[PBEsol] K4CdP2 (space group R-3m): atomic volume = 35.1 Å3/atom
[PBEsol] Pb3ZrHf2O9 (space group Pmm2), same cell size and shape as Pb3ZrTi2O9: minimum optical phonon frequency ω_min at the Γ point (imaginary modes negative) = 32.13 1/cm, relative permittivity εr (electronic contribution, averaged over directions) = 6.280, direction-averaged n(0) = 2.506